r²SCAN run on monoclinic HfO2 [P21/c], Si on Hf's site next to W on Hf's site, net spin 1 μB at charge -1 and 2 μB at charge -2, in a metastable form at charge -1 (remark: may be a broken-symmetry spin state) finished: mass-weighted atomic displacement between the relaxed -1 and -2 charge states = 3.67 amu^½ Å, largest atomic displacement between the -1 and -2 charge states = 0.33 Å
RPBE on rescaled r2SCAN geometries run on NiSi [Pnma], unsupported (001) film with a thickness of 1.11 nm, made, 16 atomic planes, both sides ending in Si 0.59 Å above the adjacent Ni plane as cut, ordered H overlayer adsorbed on the upper side at 5.9 atoms nm⁻², current in the [100] direction at 300 K (remark: not checked against measurements) finished: width-normalized ballistic conductance = 5.30 G₀/nm, Sharvin conductance per unit area = 0.363 ×10¹⁵ S/m², ratio of ballistic conductance per cross-sectional area to that of the bulk = 0.569, fraction of bulk conductivity at the same constant scattering time = 0.297, fraction of the adsorbate-free film's ballistic conductance along the same lattice direction = 0.890
PBEsol ΔSCF on r2SCAN+rVV10 geometries run on (101) face of alpha-cristobalite SiO2 carrying 4.9 hydroxyls per square nanometre as single silanols, Cl atom (in C6H18BiClSbSi2; bonded to Bi; accepting an H bond from O) of the adsorbed product of the step O-BiCl2* + Sb(SiMe3)3 → O-BiCl(Sb(SiMe3)2)* + SiMe3Cl (earlier: BiCl3 binds at O-H and loses Cl as HCl), coverage 0.61 × 10¹⁴ cm⁻² (remark: not checked against measurements; the product may have lower forms; less sure, as electrons probably drifted into a level that the hole pulls down) finished: Cl 2p3/2 XPS chemical shift referenced to the Cl atom bonded to Bi in the free BiCl3 molecule = -1.37 eV
RPBE//r2SCAN+rVV10 run on F adsorbed on clean HfN(100), coverage 14.7 nm⁻², removal of one surface atom as HfF4(g), in-plane supercell area: 0.81 nm2 (remark: not checked against measurements; a rebuilt layer, which a real surface needn't reach; an upper bound; r2SCAN+rVV10's magnetism here may be an artefact) finished: E_rem, lowest value among the sites found, any ligands sourced from the surface = 0.53 eV
HSE06 on r2SCAN geometries run on Ga2O3 in the amorphous phase, O atom (bonded to 3 Ga; 3.33 Å from the defect) at an O vacancy (charge +2; the missing O was bonded to 3 Ga; nearest metals Ga at 1.6 Å, Ga at 2.5 Å, Ga at 2.7 Å, Ga at 3.2 Å and Ga at 3.3 Å) (remark: such values missed their lab check; a learned potential made the glass) finished: ¹⁷O quadrupole coupling constant (C_Q) = 5.94 MHz
HISS run on one H sitting in an O vacancy of amorphous Sn-Zn oxide having Sn:Zn = 1:1, E_F = E_C, with ½O2 and ½H2 as reference states (remark: a learned potential made the glass; not checked against measurements; some of its traps are shallow in r2SCAN, and may ionise in a larger cell) finished: formation energy spread (1σ) over sites at charge -1 = 0.56 eV
r2SCAN+rVV10 run on a 6-atom Fe cluster on bare Si(100), with buckled dimers (p(2×2)), lowest form found, unreacted with the surface (remark: this method missed its lab check; an atom lies within the surface; the lowest form lies wholly beneath the top layer; a larger cell may hold a lower, longer shape; its magnetic state differs between methods; the flat form isn't level) finished: formation energy per atom relative to the bulk metal = 0.71 eV, average binding energy per atom of the supported cluster, free-atom reference (positive = bound) = 4.17 eV
LAK + Landauer transport run on Ru replacing Si at the (101) twin boundary of C54-type TiSi2, areal solute density 1.24 atoms/nm², lattice parameters ordered a < b < c (remark: the same calculation in r2SCAN missed its lab check on pure metals' clean boundaries; may not be converged) finished: solute-induced increase in specific grain boundary resistance = 0.337 fΩ m², Sharvin-corrected specific resistance = 1.30 fΩ m², ⟨R⟩, average electron reflection probability = 45.7 %, Landauer conductance per unit cross-sectional area = 0.3512 ×10¹⁵ S/m²
CCSD(T)//ωB97X-D3(BJ) run on gas-phase ligand-exchange reaction RuCl4 + SiH(CH3)3 → RuHCl3 + SiCl(CH3)3 (remark: not checked against measurements; a ground state's spin is unsure) finished: molar reaction enthalpy Δ_rH at T = 298 K = -104.4 kJ/mol
rev-vdW-DF2 with HSE06 band edges run on HfZrO4 [P21], Er on Hf's site, an ordered alloy, with the pure elements as reservoirs (remark: the guest's 4f shell is frozen; not checked against measurements) finished: defect formation energy E^f for a mid-gap Fermi level = 0.66 eV, defect charge state q (E_F at midgap) = -1 e
r²SCAN run on 4H-SiC, P at the Si position adjacent to a Si vacancy (P_Si–V_Si), h and k Si sites, moment 3 μB for q = 0 and 2 μB for q = -1, metastable structure for q = 0 (remark: from an extrapolated curve; such barriers missed their lab check, and real ones can be far lower) finished: height of the crossing point above the initial-state minimum in the configuration coordinate diagram, electron capture at q = 0 = 1.04 eV
r2SCAN+rVV10 run on layered hexagonal (held flat) AlN with Mg on 8.33% of the cation sites and Ti on 8.33% of the cation sites, clamped to the wurtzite phase's (0001) plane at +3% biaxial strain, one quasi-random Al40Mg4Ti4N48 cell finished: average effective coordination number of Al = 4.2, average bond length of Al = 1.906 Å, average effective coordination number of Mg = 4.6, average bond length of Mg = 2.029 Å, average effective coordination number of Ti = 4.5, average bond length of Ti = 1.947 Å
r²SCAN run on zinc-blende CdTe [F-43m], vacancy of Te, net spin 1 μB at charge +1 and 0 μB at charge 0 (remark: one charge is never the lowest (negative U); from an extrapolated curve; such values missed their lab check) finished: reorganization energy in charge state +1, from the optimized geometry of charge state 0 = 0.52 eV
BEEF-vdW on rev-vdW-DF2 geometries run on bare RuO2(110), ordered monolayer of the sulfonic acid C8H18O3S (R-SO3H → RSO3* + H*, R = octyl, H* on a surface anion), 5.1 molecules per nm², 2 per cell (remark: not checked against measurements; r2SCAN+rVV10's magnetism here may be an artefact; not every molecule is bonded to the surface; protons moved, so the layer isn't quite the equation's product; without spin, though the layer may be magnetic) finished: per-molecule reaction energy ΔE_r (from the uncoated surface and gaseous reactant, ΔE_r < 0 favorable) = -1.97 eV
HSE run on Al2O3/GaSb(001) stack (Ga-terminated substrate), O atom (bonded to 3 Al at 1.71 to 1.86 Å; 6.0 Å into the amorphous Al2O3 from the interface) in a stack (remark: one small model of the interface) finished: oxygen partial atomic charge (IAO scheme, ground state) = -0.91 e
HSE06 (relaxed in HSE06) run on an O vacancy holding one H in amorphous In-Si oxide (In:Si = 14:1) (remark: a learned potential made the glass; not checked against measurements; leaves out levels buried in the valence band; some of its traps are shallow in r2SCAN, and may ionise in a larger cell) finished: σ of the occupied KS defect level over sites, charge -1 = 0.26 eV
r2SCAN+rVV10 run on Mn 5-atom cluster supported on TiN(111) with a complete F layer occupying the next layer of N sites, lowest-energy structure lying parallel to the surface (remark: an idealized termination) finished: shortest Mn-Mn distance in the cluster = 2.64 Å, shortest interatomic distance to F in the surface = 2.24 Å, total Bader charge of the cluster = 1.21 e, sum of the Hirshfeld spin moments of the cluster atoms = 4.0 μ_B, adhesion energy relative to the free cluster frozen in its supported geometry (positive = bound) = 1.76 eV
r2SCAN with semicore states run on non-crystalline In–Ga–Zn oxide with [In]:[Ga]:[Zn] = 4:1:1, Ga atom (bonded to 5 O at 1.84 to 2.03 Å), melt-quench model no. 6, without defects (remark: such values missed their lab check; a learned potential made the glass) finished: C_Q(⁷¹Ga) = -22.7 MHz
r2SCAN ΔSCF run on non-crystalline In–Ga–Zn oxide with [In]:[Ga]:[Zn] = 1:3:6, Zn atom (with a share of the trapped electrons; neighbours O at 1.99, 2.05 and 2.11 Å; nearest metal Ga at 2.41 Å; 4.47 Å from the defect) at an O vacancy holding one H (charge -1; as H on metal; the missing O was bonded to 1 Ga and 3 Zn; nearest metals Ga at 1.8 Å, Zn at 2.0 Å, Zn at 2.0 Å, Zn at 2.6 Å and In at 3.3 Å) (remark: not checked against measurements; a learned potential made the glass; it may ionize in a larger cell; metals trap two of the electrons, and in HSE06 such forms are almost never as stable as charge +1; without the cell's charged background, about 0.2 eV higher per unit of positive charge) finished: ΔE_B(Zn 2p) with respect to the pristine-film Zn average = -0.24 eV
r²SCAN run on Ga-Zn-O in the amorphous phase (Ga:Zn at. ratio 1:1), O atom (bonded to 4 Zn; 3.96 Å from the defect) at an O vacancy (charge +2; the missing O was bonded to 4 Zn; nearest metals Zn at 1.8 Å, Zn at 2.1 Å, Zn at 2.4 Å, Zn at 2.5 Å and Ga at 3.0 Å) (remark: not checked against measurements; a learned potential made the glass; without the cell's charged background, about 0.2 eV higher per unit of positive charge; with the core hole its sign may differ) finished: O 1s binding energy shift without final-state effects, relative to the O average in the defect-free film = -0.16 eV, O 1s binding energy shift in the initial-state approximation, relative to the same atom without the defect = -0.01 eV
r²SCAN run on non-crystalline In–Ga–Zn oxide with [In]:[Ga]:[Zn] = 2:3:1, In atom (bonded to 6 O; 3.09 Å from the defect) at interstitial H (charge -1; as H on metal; nearest metals In at 1.9 Å, In at 2.0 Å, Ga at 2.7 Å, In at 3.1 Å and Zn at 3.2 Å) (remark: such values missed their lab check, which had only other elements; a learned potential made the glass; usually not the lowest form at this charge; includes a lasting rearrangement of the glass) finished: ¹¹⁵In C_Q = -93 MHz, EFG asymmetry parameter η = 0.84
r2SCAN+rVV10//rev-vdW-DF2 run on H(ads) on tetragonal MoSi2(112) with Si termination and 6.5 Br(ads) per nm² already present, periodic surface cell of 1.24 square nanometres (remark: the same calculation in rev-vdW-DF2 missed its lab check on clean surfaces; the surface itself rearranges; the layer has a lower arrangement that the search missed) finished: formation energy w.r.t. H2 gas = -0.24 eV, E_ads − E_ads(clean surface), positive if weaker = 0.39 eV
r2SCAN on r2SCAN+rVV10 geometries run on AlN(0001) with H2O adsorbed on a quarter of the first-layer Al atoms and OH on all the others, intact adsorbed SiCl4, coverage 1.00 × 10¹⁴ cm⁻² (remark: the slab has an unscreened polarization field; the surface is metastable, as it has a lower form; partly dissociated, with a bond stretched by over 18%; a bond of the surface opens) finished: ΔE_vac relative to the adsorbate-free surface = 1.10 eV
r²SCAN run on macedonite (PbTiO3), Pd interstitial (Pd_i) finished: r_min(Pd–O), charge state q = +2 = 1.99 Å, r_min(Pd–O), charge state q = +1 = 2.12 Å, r_min(Pd–O), charge state q = 0 = 2.08 Å
LAK ΔSCF on r2SCAN geometries run on TiN(001)/a-Ta2O5/TiN(001) (+5.2 O/nm²), O atom (bonded to 1 Al at 1.79 Å and 1 Ta at 1.87 Å with an angle of 144°; bonded to the added Al; 2.0 Å into the amorphous Ta2O5 from the electrode's outer plane) at Al on Ti's site (0.3 Å outside the electrode's outer plane) in a stack (remark: atoms' shifts narrowly missed their lab check; one small model of the interface) finished: O 1s BE shift vs. the same atom without the defect = 0.17 eV
HSE06 on r2SCAN geometries run on Ga-Zn-O in the amorphous phase (Ga:Zn at. ratio 1:5), Zn atom (bonded to 3 O; to 4 O without the defect; 2.27 Å from the defect) at an O vacancy (charge +2; the missing O was bonded to 4 Zn; nearest metals Zn at 2.3 Å, Zn at 2.4 Å, Zn at 2.6 Å, Zn at 3.3 Å and Zn at 3.4 Å) (remark: such values missed their lab check; a learned potential made the glass) finished: zinc-67 quadrupolar coupling C_Q = 55.0 MHz
r2SCAN+rVV10 with HSE06 band edges run on clausthalite (PbSe), As interstitial (As_i) (remark: a lower state may be missing; a further charge may be stable; this method missed its lab check) finished: lowest thermodynamically stable charge state = -1 e
r²SCAN run on GaAs, Pt interstitial (Pt_i), total magnetic moment 1 μB for q = +1 and 0 μB for q = 0 (remark: other motions may carry the capture; from an extrapolated curve; such barriers missed their lab check, and real ones can be far lower) finished: Marcus barrier height for electron trapping at the defect with charge +1 = 0.81 eV
HSE06 band edges on the r2SCAN+rVV10 line-up run on short-circuited Ru(0001)/Pca2_1-HfO2(111)/Ru(0001) heterostructure, 6 cation planes thick, hcp Ru strained to fit the film, abrupt single-domain model, polarization counted from cubic fluorite, with 1/2 O removed and 1/2 N added for each outermost cation at its top interface, polarized away from the top interface (remark: this method missed its lab check) finished: electron Schottky barrier height with polarization pointing away from the interface = 2.44 eV, Schottky barrier for electrons Φ_Bn (P toward the contact) = 2.76 eV, p-type Schottky barrier with polarisation pointing away from the interface = 3.68 eV, E_F − E_V at the interface that the polarisation points towards = 3.37 eV
r2SCAN molecular dynamics run on structurally rearranged model of a-Si3N4 with F and NH species, one impact of a neutral 5 eV H atom, straight down the normal, aimed 1.77 Å off the H atom sitting 0.7 Å above the top and 1.30 Å off the N atom at the top, slab at 0 K (remark: not checked against measurements; one trajectory, not a mean; a learned potential made the glass) finished: H reflection angle (from the surface normal) = 46 deg, angle between the incident and final velocities of the scattered H = 134 deg
r²SCAN run on Ru(0001), with a quarter layer of O in hcp hollows (2×2), recoil ejection of Ru from the surface, outward normal kick, Ru site with 9 Ru-Ru bonds to the surface, 1.23 Å down from the uppermost atom, 1.01 nm² surface cell at 0 K finished: mean Ru-Ru bond length between it and the surface before the kick = 2.65 Å, Bader charge on the kicked Ru atom before the kick = 0.00 e, average net atomic charge (Bader) per Ru atom bonded to it before the recoil is applied = 0.16 e
CCSD(T)//ωB97X-D3(BJ) run on Co(CO)3 + I⁺ + 2e⁻ channel in the electron ionization of gas-phase CoI(CO)3 (remark: not checked against measurements; some of this molecule's thresholds have a large triples correction; includes a large, rough spin-orbit shift; a ground state's spin is unsure; spin-contaminated) finished: thermochemical onset at 0 K = 12.63 eV